First-principles data

Formula; Symmetry; System; Functional; Remark; Result
a free-standing (110) film of 4 cation layers cut from rutile (P42/mnm) GeO2; -; 2×1 cell, with 1 × (3 O replaced by 2 N) on each face per 36 Å² cell; r2SCAN+rVV10; not checked against measurements; "change from the bulk in the spacing between cation layers 1 and 2 (counted from the surface, mean of both faces) -0.1 %; change from the bulk in the spacing between cation layers 2 and 3 (counted from the surface, mean of both faces) 0.1 %"
decomposition of adsorbed SiBr2Cl to adsorbed SiBrCl and adsorbed Br on silicon-terminated HfSi(210) (indexed with b < c < a); -; -; RPBE//rev-vdW-DF2; not checked against measurements; reaction energy (each species adsorbed separately) -0.24 eV
amorphous Ga2O3; -; "O atom (of a hydroxyl; neighbours Ga at 2.05 Å (which has 6 O), Ga at 2.12 Å (5 O), Ga at 2.19 Å (5 O); H at 0.979 Å; 0.98 Å from the defect) at interstitial H (charge +1; as a hydroxyl; nearest metals Ga at 2.5 Å, Ga at 2.5 Å, Ga at 2.6 Å, Ga at 2.8 Å and Ga at 2.8 Å)"; LAK ΔSCF on r2SCAN geometries; "a learned potential made the glass; without the cell's charged background, about 0.2 eV higher per unit of positive charge"; core-level O 1s binding-energy shift (relative to its element's mean in the defect-free film) 1.29 eV
beta-trisilicon tetranitride; -; C_Si-V_N associate, 3-coordinate N site, mean N–Si bond length 1.73 Å, spin-only moments 0 μB (charge +3) and 1 μB (charge +2); HSE06 + one-dimensional multiphonon theory; "one charge is never the lowest (negative U); the carrier changes its orbital on the way; the repulsion is overstated; such values missed their lab check badly, and real capture can be far faster"; "direct multiphonon capture cross-section at 300 K (hole capture at charge +2) 8.8e-24 cm²; direct multiphonon capture cross-section at 450 K (hole capture at charge +2) 1.5e-22 cm²; direct multiphonon capture coefficient at 300 K (hole capture at charge +2) 1e-16 cm³/s; activation energy of the capture cross-section near 300 K (hole capture at charge +2) 0.20 eV"
As2Se3; C2/m; interstitial Co; r2SCAN+rVV10 with HSE06 band edges; "a lower state may be missing; a charge may not be stable; this method missed its lab check on levels"; "zero phonon line (hole capture at charge 0) 0.81 eV; relaxation energy (hole capture at charge 0) 0.42 eV"
reaction Co(iPr-dad)2* → Co(CH3CH(CH3)NCHCNCH(CH3)CH3)(iPr-dad)* + H* on Co/Si-terminated CoSi(100) precovered with 3.8 I per nm²; -; 1.56 nm² cell, iPr-dad: 1,4-diisopropyl-1,4-diazabutadiene; harmonic transition-state theory on r2SCAN+rVV10//rev-vdW-DF2; "the same calculation in rev-vdW-DF2 missed its lab check on clean surfaces' barriers; the energy of spin polarization is rev-vdW-DF2's; the search may have missed a lower arrangement of the layer; any barrier to entering the layer is left out; the slab's lower magnetic state isn't used; may be too fast, as any rise to the separated fragments isn't counted"; log10 of the reaction probability per collision from the gas (300 °C, if the layer doesn't block it) 0.0
single Sb atom adsorbed at a close-packed step of Ni(100); -; -; transition-state theory on RPBE; "the same calculation in r2SCAN+rVV10 missed its lab check on barriers; the prefactor is assumed, and may be tenfold off"; "rate per path of descending the step by exchange (25 °C) 0.0023 s⁻¹; rate per path of descending the step by exchange (100 °C) 2.4 s⁻¹; rate per path of descending the step by exchange (250 °C) 6700 s⁻¹; rate per path of descending the step by exchange (400 °C) 540000 s⁻¹"
amorphous In-Ga-Zn-O (In:Ga:Zn = 1:2:1); -; O atom (bonded to 1 In and 2 Ga at 1.85 to 2.19 Å), quenched structure 5, no defects; r2SCAN; "such values missed their lab check; a learned potential made the glass"; "quadrupole coupling C_Q of ¹⁷O -3.67 MHz; field-gradient asymmetry η 0.25"
AlOs; Pm-3m, no. 221; Fe diffusion via vacancies, replacing osmium, with an osmium-site vacancy as its partner; r2SCAN; not checked against measurements; solute-vacancy binding energy (positive if they attract) 0.13 eV
amorphous oxide of Ga and Zn in the atomic ratio 5:1; -; O atom (neighbours Ga at 1.81 Å (which has 4 O), Zn at 1.96 Å (4 O), Zn at 2.13 Å (6 O)), undefected host, quenched structure no. 5, broadening width 1 eV, energies corrected to reproduce the experimental peak in ZnO; r2SCAN with a full core hole; "such values missed their lab check; a learned potential made the glass"; "onset of the O K-edge absorption (where the cross-section reaches 0.25 Mb) 531.57 eV; centroid of the O K-edge absorption (over 528 to 548 eV) 538.13 eV; peak energy of the O K-edge absorption (1st of 4 peaks) 533.9 eV; peak energy of the O K-edge absorption (2nd of 4 peaks) 536.2 eV; peak energy of the O K-edge absorption (3rd of 4 peaks) 539.8 eV; peak energy of the O K-edge absorption (4th of 4 peaks) 546.1 eV"
C on Si's site with added H near the interface of HfO2 on Si(001); -; 3.2 Å into the Si from interface 1, the upper (001) face of Si against HfO2; HSE06; "one site in one model; not checked against measurements"; "binding energy (positive if bound) relative to a free H atom (charge 0 before and after) 1.86 eV; binding energy (positive if bound) relative to a free H atom (Fermi level at the CBM of Si) 2.33 eV"
polar o-Hf0.5Zr0.5O2 with 6.25% of the cations replaced by Ca and 3.12% of the O sites left vacant as compensation; -; (111)-oriented film at -2% epitaxial strain, biaxial, one Hf15Zr15Ca2O62 special quasirandom structure, uniform switching through the Pbcm phase, oxygen ions passing through the cation planes; LDA; not checked against measurements; "switching barrier 129.3 meV per formula unit; energy of the reversed state relative to the start, with the dopants left in place 2.5 meV per formula unit; spontaneous polarization (half the charge switched along c) 64.3 μC/cm²"
HfN; Fm-3m; Ar trapped at a vacancy of N, Ar next to 6 Hf and 12 N; r2SCAN; -; "shortest Ar-Hf distance 2.54 Å; shortest Ar-N distance 3.18 Å; distance of Ar from the nearest ideal N site (a vacated one) 0.00 Å"
hydroxylated α-cristobalite SiO2(101) (single silanols, 4.9 OH/nm²); -; band of the C-H stretch of CH bonded to two C and Ru (5 modes per cell) at the reacting site before the step O-Ru(C5H5)* + H2O → O-Ru(OH)* + CpH (earlier: RuCp2 binds at O-H and loses Cp as CpH), 1.6 nm² per periodic cell; r2SCAN+rVV10; such values missed their lab check in r2SCAN+rVV10; "harmonic wavenumber (intensity-weighted mean) 3210 cm-1; anharmonic wavenumber (Morse estimate) 3084 cm-1; harmonic wavenumber with D in place of H 2379 cm-1"
the gas-phase silylation Ni(dmap)2 + SiH2Cl2 → Ni(SiHCl2)(dmap) + Hdmap; -; Hdmap: 1-dimethylamino-2-propanol, dmap: 1-dimethylamino-2-propoxide; r2SCAN-D4//ωB97X-D3(BJ); not checked against measurements; transition-state enthalpy at 298 K (relative to the separated reactants, triplet path, step 2 of 2) 70.1 kJ/mol
reaction SiH4* + I* → SiH3* + HI* on Si-terminated TaSi2(10-12) precovered with 6.5 I per nm²; -; slab cell with a surface area of 1.53 nm²; r2SCAN+rVV10//rev-vdW-DF2; "not checked against measurements; the surface itself rearranges; an adsorbed state may be short-lived; the layer rearranges into a higher form than its reference, and a lower one may exist; the search may have missed a lower arrangement of the layer"; reaction energy (each species adsorbed separately) 0.63 eV